Formula & Space group & Case & Method & Remark & Result \\
\hline
In3Ga2P2Sb3 & C2 & under biaxial strain of +1.6% in the (010) plane & DFT (PBEsol) & - & ΔE vs. the undeformed cell 3.436 meV per atom; mean in-plane stress (negative in compression) 1.172 GPa \\
InGaPSb & P3m1 & +6.75% shear strain between [0001] and [1-100] & PBEsol+D3 & - & ΔE vs. the undeformed cell 8.442 meV per atom; shear stress σ_s 1.489 GPa \\
CsInBr2 & R-3m & (0001) plane strained biaxially by +2.25%, remaining dimensions unchanged & LAK & - & ΔE vs. the undeformed cell 4.564 meV per atom; mean in-plane stress (negative in compression) 0.761 GPa \\
TeSe2 & C2 & -3% [010] uniaxial strain & rVV10 & doubtful: it relaxed to a cell whose proportions differ from the given one's by over 8% & ΔE vs. the undeformed cell 2.186 meV per atom; axial stress under uniaxial loading (tensile positive) -0.808 GPa \\
Ga2SeS & R3m & -1% biaxial strain in the (0001) plane & r2SCAN+D3(BJ) & - & ΔE vs. the undeformed cell 2.163 meV per atom; mean in-plane stress (negative in compression) -1.449 GPa \\
In2BiSbS6 & Pmn21 & +0.75% biaxial strain in the (100) plane & DFT (PBEsol) & - & ΔE vs. the undeformed cell 0.532 meV per atom; mean in-plane stress (negative in compression) 0.474 GPa \\
BaSrSn2N4 & I-4 & +1% uniaxial strain along [110] & vdW-DF-cx & - & ΔE vs. the undeformed cell -0.045 meV per atom; axial stress under uniaxial loading (tensile positive) 0.066 GPa \\
ordered ZnS0.25Se0.75 & P3m1 & under biaxial strain of -1.5% in the (0001) plane & PET-OMAD-S (machine-learned potential) & - & ΔE vs. the undeformed cell 4.072 meV per atom; mean in-plane stress (negative in compression) -2.071 GPa \\
wurtzite AlN & P6_3mc & under biaxial strain of -0.75% in the (11-20) plane & MEAM (force field) & - & ΔE vs. the undeformed cell 0.987 meV per atom; mean in-plane stress (negative in compression) -1.712 GPa \\
KNa2BiBr6 & R3 & under biaxial strain of +0.8% in the (0001) plane & DFT (PBEsol) & - & ΔE vs. the undeformed cell 0.292 meV per atom; mean in-plane stress (negative in compression) 0.175 GPa \\
HfTi2SiC4 & P3m1 & under biaxial strain of +0.8% in the (0001) plane & DFT (PBEsol) & - & ΔE vs. the undeformed cell 1.159 meV per atom; mean in-plane stress (negative in compression) 1.796 GPa \\
rock salt MgSe & - & under biaxial strain of +4.5% in the (110) plane & r2SCAN meta-GGA & - & ΔE vs. the undeformed cell 34.63 meV per atom; mean in-plane stress (negative in compression) 5.704 GPa \\
HfZr2TiO8 & I-42m & under biaxial strain of +1% in the (001) plane & SevenNet-l3i5 (machine-learned potential) & - & ΔE vs. the undeformed cell 3.146 meV per atom; mean in-plane stress (negative in compression) 4.422 GPa \\
ordered Mg0.5Zn0.5O & Pmmn & under biaxial strain of +0.75% in the (100) plane & rigid-ion Morse (force field) & - & ΔE vs. the undeformed cell 1.159 meV per atom; mean in-plane stress (negative in compression) 2.633 GPa \\
Mg2La2Pd & I4/mmm & (001) plane strained biaxially by +3%, remaining dimensions unchanged & DFT (PBEsol) & - & ΔE vs. the undeformed cell 13.38 meV per atom; mean in-plane stress (negative in compression) 2.589 GPa \\
BeZn2STe2 & P6_3mc & under biaxial strain of -3% in the (11-20) plane & r2SCAN meta-GGA & - & ΔE vs. the undeformed cell 16.44 meV per atom; mean in-plane stress (negative in compression) -3.714 GPa \\
AlBNP & Pmc2_1 & under biaxial strain of -1.5% in the (100) plane & r2SCAN meta-GGA & - & ΔE vs. the undeformed cell 6.472 meV per atom; mean in-plane stress (negative in compression) -5.886 GPa \\
Fr2LuAgBr6 & Fm-3m & +1.5% [110] uniaxial strain & PET-MAD-S 1.6 (machine-learned potential) & - & ΔE vs. the undeformed cell 0.605 meV per atom; axial stress under uniaxial loading (tensile positive) 0.361 GPa \\
YPb2SbO6 & C2/m & [001]–[010] shear strain: +4.5% & r2SCAN meta-GGA & - & ΔE vs. the undeformed cell 6.105 meV per atom; shear stress σ_s 3.052 GPa \\
chalcopyrite CuGaSe2 & I-42d & (100) plane strained biaxially by +1%, remaining dimensions unchanged & r2SCAN meta-GGA & - & ΔE vs. the undeformed cell 2.065 meV per atom; mean in-plane stress (negative in compression) 1.471 GPa \\
InAlP2 & R3m & +1% biaxial strain in the (11-20) plane & GFN1-xTB (tight binding) & - & ΔE vs. the undeformed cell 1.778 meV per atom; mean in-plane stress (negative in compression) 1.220 GPa \\
MgRh2NiC & P4/mmm & under biaxial strain of -0.8% in the (110) plane & MACE-MPA-0 (machine-learned potential) & - & ΔE vs. the undeformed cell 1.370 meV per atom; mean in-plane stress (negative in compression) -2.217 GPa \\
Rb2LiIrBr6 & P-3m1 & under biaxial strain of -2.4% in the (11-20) plane & rev-vdW-DF2 & - & ΔE vs. the undeformed cell 3.829 meV per atom; mean in-plane stress (negative in compression) -0.882 GPa \\
CsSbCl6 & R-3 & under biaxial strain of -2.4% in the (0001) plane & DFT-LDA & - & ΔE vs. the undeformed cell 4.870 meV per atom; mean in-plane stress (negative in compression) -1.339 GPa \\